optB86b-vdW run on LaBC (I4mm) finished: electronic DOS in a window of about ±0.4 eV centered on the Fermi energy = 0.445 states/eV per atom
DFT-r2SCAN run on KCdSb (P4/nmm, No. 129), neutral K vacancy (VK), calculated in a cell of 24 atoms finished: mean outward NN displacement Δr around the defect = -0.029 Å, maximum host-atom displacement = 0.098 Å
PW91 run on Ni3In2Sb2, thin film exposing the (001) face, thickness ≈ 10 Å, indices referred to the ordered cell, Au substituted for the outermost Ni (remark: doubtful: the average over energy may be far from the value at the Fermi level itself, and can even change the other way) finished: electronic DOS in a window of about ±0.2 eV centered on the Fermi energy = 0.539 states/eV per atom
revTPSS run on FeAl6 (Cmcm, No. 63) finished: electronic DOS in a window of about ±0.4 eV centered on the Fermi energy = 0.333 states/eV per atom
DFT-PBEsol run on ScCu2GaO4 (P-3m1, No. 164), neutral Sc on the Cu site (ScCu), 32-atom supercell, referenced to the pure elements finished: ΔE_f = -1.46 eV
DFT-PBEsol run on MoO2-type TcO2 finished: closest atom–atom distance = 1.920 Å
HSE06@PBE run on In2PAs (P3m1, No. 156), (11-20)-oriented surface, 4.2 Å thin film finished: theoretical bandgap energy = 2.49 eV
DFT-PBEsol run on BN (Cmc21, No. 36), neutral interstitial H atom (H_{i}), biaxially strained by +1.6% in the (11-20) plane, cell of 32 atoms finished: maximum host-atom displacement = 0.396 Å
DFT-HSE06 run on InGaMgO4 (R3m, No. 160), (11-20)-oriented surface, 8.4 Å thin film finished: theoretical minimum direct energy gap = 3.350 eV
DFT-PBE run on NiMoP2 (P63/mmc) finished: electronic DOS in a window of about ±0.2 eV centered on the Fermi energy = 0.309 states/eV per atom
DFT-PBEsol run on Pb6S3Se2Te (C2/m, No. 12), (100)-oriented surface, 19.2 Å thin film finished: mean nearest-neighbour distance = 2.872 Å, slab thickness d between the centres of the outermost atoms = 17.17 Å, closest atom–atom distance = 2.665 Å
DFT-PBEsol run on Fe2CoNi (P4/mmm, No. 123) finished: unit-cell edge length a = 2.861 Å, c = 5.368 Å, density = 8.665 g/cm³, mean nearest-neighbour distance = 2.426 Å, closest atom–atom distance = 2.425 Å
DFT-r2SCAN run on SnSi7Ge8 (I-4m2), neutral Ge-on-Si antisite (site 1 of 2), 32-atom cell finished: mean outward NN displacement Δr around the defect = 0.038 Å, maximum host-atom displacement = 0.040 Å
MACE-MPA-0 (machine-learned potential) run on ilmenite CdSnO3 (R-3) finished: mean atomic volume = 13.5 Å3/atom
DFT-PBE run on Cd2STe (R3m, No. 160) finished: mean atomic volume = 31.0 Å3/atom
rev-vdW-DF2 run on SnPtSe4 (P2/m, No. 10), Sn-site In (InSn), on 1 of 4 sublattice sites finished: substitutional energy = 0.07 eV
DFT-PBE run on Pb3Se2Te (Immm, No. 71) finished: formation energy per atom = -0.50 eV atom⁻¹
PET-OMat-S (machine-learned potential) run on Al4N3As (Amm2, No. 38) finished: formation energy per atom = -0.83 eV atom⁻¹
SevenNet-0 (machine-learned potential) run on In2Ga5P7 (Imm2, No. 44) finished: compression modulus = 69 GPa
optB86b-vdW run on B2 RhAl (Pm-3m, No. 221), (110)-oriented surface, 17.0 Å thin film finished: workfunction = 5.08 eV
DFT-PBEsol run on Rb2KNaS6 (Cm) finished: polycrystalline transverse sound velocity = 1.869 km/s, Debye temperature derived from elastic moduli = 208.8 K
MACE-MPA-0 (machine-learned potential) run on ZrV3 (Fm-3m, No. 225) finished: maximum phonon frequency at Γ (simulation cell) = 174.2 cm^-1, enthalpy of mixing ΔH_mix with respect to pure Im-3m vanadium and Im-3m zirconium = 190.7 meV atom⁻¹
DFT-r2SCAN run on rhombohedral Sb, (0001)-oriented surface, 7.4 Å thin film finished: workfunction = 4.33 eV [experimental value: Sb (R-3m): work function 4.55 eV (polycrystal, preferred literature value)]
DFT-PBE run on CSi2 (C2/m), (010) surface, 4.8 Å film finished: mean nearest-neighbour distance = 1.741 Å, slab thickness d between the centres of the outermost atoms = 3.418 Å, closest atom–atom distance = 1.370 Å
rev-vdW-DF2 run on PdTaNbSe6 (Cm, No. 8), Se-site As (AsSe) (site 1 of 6), on 1 of 30 sublattice sites (remark: doubtful: it includes the strain energy of another functional's geometry) finished: substitutional energy = 1.21 eV
DFT-PBEsol run on MnZn5O6 (P3m1, No. 156), Zn-site Ga (GaZn) (site 4 of 5), doped with 6.67% gallium (remark: doubtful) finished: electronic DOS in a window of about ±0.4 eV centered on the Fermi energy = 0.067 states/eV per atom, spin polarisation of the electronic states near the Fermi level = 38.29 %
DFT-PBE run on NiAs-type CrSe (P63/mmc, No. 194), (10-10)-oriented surface, 9.8 Å thin film (remark: not the ground state) finished: total magnetic moment per atom = 1.99 μ_B/atom
DFT-PBEsol run on Cr2TiS4 (C2/m, No. 12) finished: unit-cell edge length a = 12.56 Å, b-axis lattice constant = 3.374 Å, c = 5.982 Å, density = 4.161 g/cm³, mean nearest-neighbour distance = 2.358 Å, interaxial angle β in the conventional cell = 118.1 degrees
DFT (LDA) run on RhCu (P-6m2, No. 187) finished: electronic DOS in a window of about ±0.4 eV centered on the Fermi energy = 1.256 states/eV per atom, spin polarisation of the electronic states near the Fermi level = -3.95 %, maximum local spin moment = 0.100 μB
DFT-PBEsol run on GeSiO4 (Cmmm, No. 65), neutral Ge vacancy (VGe), calculated in a cell of 24 atoms (remark: doubtful: the cell isn't fully relaxed) finished: total spin magnetic moment of the cell = 0.459 μB, maximum local spin moment = 0.054 μB
rSCAN run on WMoC2 (Pmm2, No. 25) finished: electronic DOS in a window of about ±0.4 eV centered on the Fermi energy = 0.173 states/eV per atom
DFT-r2SCAN run on rutile TiO2, Ti-site Nb (NbTi), on 1 of 8 sublattice sites (remark: doubtful: it includes the strain energy of another functional's geometry) finished: substitutional energy = 2.05 eV